| crystal | space group | system | theory | calculated VBM–CBM gap [eV] |
|---|---|---|---|---|
| KClF6 | R-3m | +0.8% biaxial strain in the (11-20) plane | BLYP+D3 | 2.5 |
| MgCd6Te7 | R3m | cell parameters taken from MgZn6Te7 | B1WC | 2.2 |
| TcPt3O6 | Cmmm | - | r2SCAN+rVV10 | 0.0 |
| Ba2SrFe3O9 | P-3m1 | +0.75% shear strain between [11-20] and [1-100] | HSE06 | 0.0 |
| XeC2O4F2 | C2/m | at a pressure of 0.5 GPa | RS-DDH | 7.2 |
| PuGa | I4/mmm | uniaxially strained by +2.25% along [110] | PBEsol+SOC | 0.0 |
| MgMoN2 | P63/mmc | +1% axial strain along [11-20] at fixed cross-section | r²SCAN | 0.8 |
| W2MoRh | R-3m | - | HSE06 | 0.0 |